Simulation summary

ordered Mg0.5Cd0.5Te(11-20) surface (R3m), 4.6 Å thick film
functional: DFT (PBE)
mean nearest-neighbour distance: 2.755 Å
extent of the slab's atomic coordinates along the surface normal: 2.839 Å
smallest interatomic separation: 2.738 Å